Simulation summary

compound & system & method & remark & Si-N distance of the bond formed in the reaction, in the product geometry [Å] \\
\hline
amorphous Si$_{3}$N$_{4}$ with surface densities of 4.3 NH$_{2}$ and 4.3 NH per nm² & reaction N-H* + SiMe(NMe2)3 → N-SiMe(NMe2)2* + HNMe2 (SiMe(NMe2)3 = tris(dimethylamino)(methyl)silane), 1.16 nm² supercell & r²SCAN+rVV10 & its edge-sharing tetrahedra may be unusually reactive; one patch of a glass that a learned potential made; the slab has a lower form & 1.73 \\